DFT results

Calculations on N3Y2Zn3Zr4 (C2/c) with r2SCAN yield an electronic density of states at the Fermi level N(EF) of 0.37 per eV per atom. With r2SCAN, we obtain for monoclinic Cu6La an electronic density of states at the Fermi level N(EF) of 0.42 per eV per atom. Calculations on Tb2MgGe2 (P4/mbm) with r2SCAN yield an electronic density of states at the Fermi level N(EF) of 0.26 per eV per atom. With r2SCAN, we obtain for CuPtSn2Zn3 (P6_3/mmc) an electronic density of states at the Fermi level N(EF) of 0.25 per eV per atom. Calculations on GaLa2Sn2 (C2/m) with r2SCAN yield an electronic density of states at the Fermi level N(EF) of 0.17 per eV per atom. Calculations on In2ScZn (Cmcm) with r2SCAN yield an electronic density of states at the Fermi level N(EF) of 0.31 per eV per atom. With r2SCAN, we obtain for LaSnZn (P-6m2) an electronic density of states at the Fermi level N(EF) of 0.56 per eV per atom. With r2SCAN, we obtain for NbTa3W2 (P4/mmm) an electronic density of states at the Fermi level N(EF) of 0.95 per eV per atom. With r2SCAN, we obtain for Mn6Sn6Ti (P6/mmm) an electronic density of states at the Fermi level N(EF) of 0.85 per eV per atom. Calculations on Au5PtY6 (Immm) with r2SCAN yield an electronic density of states at the Fermi level N(EF) of 0.55 per eV per atom. Calculations on FePt9Ga2 (P4/mmm) with r2SCAN yield an electronic density of states at the Fermi level N(EF) of 0.64 per eV per atom. Calculations on Ag3F (Pmm2) with r2SCAN yield an electronic density of states at the Fermi level N(EF) of 0.17 per eV per atom.